Computed values

transition-state theory on optB88-vdW//r2SCAN+rVV10 run on clean (0001) facet of Ru, tricarbonyl(trimethylenemethane)ruthenium adsorbed on a full inhibitor layer of iodoethane (bound by EtI → C2H4* + I* + ½ H2; 2.5 per nm²), 10 Pa gas pressure, 1.57 nm² cell (remark: not checked against measurements; with estimated vibrations) finished: log10(θ) at adsorption-desorption equilibrium for the intact molecule, 250 °C, reactions ignored = -7.5
LAK on r2SCAN geometries run on a-InGaO (In:Ga = 1:1), In atom (bonded to 5 O; to 6 O without the defect; 3.77 Å from the defect) at an O vacancy (charge +2; the missing O was bonded to 1 In and 2 Ga; nearest metals In at 2.1 Å, Ga at 2.2 Å, Ga at 2.3 Å, Ga at 2.7 Å and Ga at 3.2 Å) (remark: such values missed their lab check, which had only other elements; a learned potential made the glass; includes a lasting rearrangement of the glass) finished: ¹¹⁵In nuclear quadrupole coupling constant (C_Q) = -169 MHz
B2GP-PLYP-D3(BJ)//ωB97X-D3(BJ) run on the gas-phase dissociation Zr(MeCp)Me(OMe) → Zr(MeCp)Me + OCH3 (remark: not checked against measurements) finished: bond dissociation energy at 0 K = 5.21 eV
PBE0-D3(BJ)/SMD//B3LYP-D4 run on Ge–Si oxidation by H₂O₂(aq) in SiGe modeled as the GeH₂(SiH₃)-SiH₃ cluster, microsolvated by 3 additional H2O, c(etchant) = 1 mol/L, oxidation in multiple steps (remark: this method missed its lab check; ωB97M-V's barriers for Ge and SiGe are far above those from measured etch rates) finished: Gibbs free energy of activation ΔG‡ at 25 °C for the greatest climb from the reactants or any previously reached minimum = 115.7 kJ/mol, log₁₀(k_TST/s⁻¹) per bond (25 °C, [etchant] = 1 M) = -7.5
r2SCAN+rVV10 run on Al(111)/w-Zn₀.₆₇Mg₀.₃₃O(0001)/Al(111) capacitor in short circuit, 8 cation planes thick, ordered alloy with zigzag chains of the rarer cation, fcc Al strained to fit the film, single domain, at the interface that the polarization points away from (remark: not checked against measurements; an electrode reconstructed; an interface reacted) finished: out-of-plane separation Δz between the film's outermost cations and the electrode's terminating plane = 2.73 angstrom, out-of-plane buckling of the electrode's atomic layer adjacent to the film = 1.62 angstrom, Q_Bader/A of the electrode's nearer half = 20.45 e/nm², mean QTAIM charge of the outermost O atoms in the film = -1.77 e, maximum height of the film's O atoms above its outermost cation plane = 2.87 angstrom
rev-vdW-DF2 run on an adlayer of SiH on Si-terminated tetragonal MoSi2(112), 1.24 nm² cell (remark: may be far too high, as forms that rebuild the surface were set aside) finished: Φ at 4.8 adsorbates per nm² = 4.49 eV, average QTAIM (Bader) charge per adsorbate at 4.8 nm⁻² = 0.02 e
r2SCAN ΔSCF on r2SCAN+rVV10 geometries run on InGaZnO₄ (amorphous, 6.9 surface OH per nm²), Mg atom (bonded to 6 C, and to 2 O of the surface) of intact adsorbed MgCp2, surface coverage 0.86 nm⁻² (remark: not checked against measurements; one small patch, and a learned potential made the glass; the surface is metastable, as it has a lower form; partly dissociated, with a bond stretched by over 18%; a bond of the surface opens) finished: core-level Mg 2p3/2 binding-energy shift (relative to Mg bonded to 10 C in gaseous MgCp2) = -1.36 eV, initial-state part of the Mg 2p3/2 shift (relative to Mg bonded to 10 C in gaseous MgCp2) = -0.43 eV, final-state (screening) part of the Mg 2p3/2 shift (relative to Mg bonded to 10 C in gaseous MgCp2) = -0.93 eV
HSE run on β-Ga₂O₃ (C2/m, no. 12), chromium on the gallium site (CrGa), Ga_oct site, q = 0, total spin moment 3 μB per defect finished: on-site force constant of Cr along the softest direction = 20.9 eV/Å², on-site force constant of Cr along the intermediate principal axis = 25.2 eV/Å², largest eigenvalue of the on-site force-constant matrix of Cr = 26.0 eV/Å²
HSE06 at r2SCAN's lattice run on α-quartz SiO₂ (P3₂21, no. 154), boron on the silicon site adjacent to the fluorine interstitial (B(Si)–Fᵢ), charge -1, C1 symmetry, local vibrational mode: the 3rd highest of 4, in a phonon gap (remark: its lab check passed, but had no case like this) finished: harmonic vibrational frequency = 954 cm⁻¹
r2SCAN+rVV10 run on α-AlF₃(01-12) carrying one AlF₃ adspecies, ligand transfer F* + AlCl(CH3)2 → CH3* + AlFCl(CH3), which hands CH3 to the added Al atom (originally bonded to 5 F), surface area of 1.92 nm² per cell (remark: not checked against measurements) finished: reactant adsorption energy before reaction (negative means binding) = -2.27 eV, reaction energy from the separated reactants to the separated products = -0.15 eV, energy of the adsorbed product state with respect to the separated reactants = -0.47 eV, desorption energy (E_des) of the gas-phase product = 0.33 eV
LAK on r2SCAN geometries run on amorphous In-Ga-Zn oxide (In:Ga:Zn = 3:1:2), O atom (bonded to 2 In and 1 Ga; to 1 In, 1 Ga and 1 Zn without the defect; 3.98 Å from the defect) at an O vacancy holding one H (charge -1; as H on metal; the missing O was bonded to 1 In, 1 Ga and 2 Zn; nearest metals Zn at 1.9 Å, Ga at 1.9 Å, Zn at 2.4 Å, In at 3.2 Å and Ga at 3.4 Å) (remark: such values missed their lab check; a learned potential made the glass; it may ionize in a larger cell; metals trap two of the electrons, and in HSE06 such forms are almost never as stable as charge +1) finished: ¹⁷O C_Q = 4.57 MHz
RPBE run on Ag(111) with a single Ag adatom (remark: the same calculation in r2SCAN+rVV10 missed its lab check on metal adatoms) finished: adatom adsorption energy E_ads (gas-phase atom as zero, negative if bound) = -1.540 eV
ωB97M-V//ωB97X-D3(BJ) run on gaseous InClI2, name: chlorodiiodoindium (remark: not checked against measurements) finished: vertical IP = 9.86 eV, adiabatic ionization energy = 9.53 eV, adiabatic electron affinity Eea = 2.44 eV
transition-state theory on RPBE//r2SCAN+rVV10 run on Si(001)-2x1:H containing one surface Ge atom, placed at the closest like site that is not a bonded neighbour of the reaction site, reaction H* + H* → H2(g) (recombinative desorption) at the two atoms of one dimer (Si-H and Si-H), A = 2.36 nm² per surface cell (remark: r2SCAN+rVV10 missed its lab check on barriers) finished: decadic logarithm of the kinetic constant for passing over the barrier, k in s⁻¹, at 400 °C = -5.1, decadic logarithm of the kinetic constant for passing over the barrier, k in s⁻¹, at 600 °C = -0.8, decadic logarithm of the kinetic constant for passing over the barrier, k in s⁻¹, at 800 °C = 1.9, decadic logarithm of the kinetic constant for passing over the barrier, k in s⁻¹, at 1000 °C = 3.7
transition-state theory on r2SCAN+rVV10 (no better than guessing on published processes) run on bare buckled-dimer Ge(100)-p(2×2) vs a-SiO₂ (4.1 OH/nm²), initial uptake of SiHCl3 with no inhibitor, p_precursor = 10 Pa (remark: this method missed its lab check on sticking probabilities; first steps on ideal surfaces, not a film's selectivity; one patch of a glass that a learned potential made; the slab has a lower form; this approach missed its lab check on selectivity) finished: log10 uptake rate ratio (bare Ge to SiO₂) at 400 °C = 2.5
r²SCAN run on Pca2₁ Hf₀.₅Zr₀.₅O₂ with 12.5% Fe on cation sites, compensated by vacancies on 3.12% of O sites, mechanically free, single Hf₁₄Zr₁₄Fe₄O₆₂ SQS, monodomain, long axis as 1, polarization as 3, sign of P taken from the fluorite reference (remark: not checked against measurements) finished: 33 component of the piezoelectric stress tensor e = -1.42 C/m2, 31 component of the piezoelectric stress tensor e = -1.92 C/m2, 32 component of the piezoelectric stress tensor e = -1.60 C/m2, 15 component of the piezoelectric stress tensor e = -0.21 C/m2, 24 component of the piezoelectric stress tensor e = 0.44 C/m2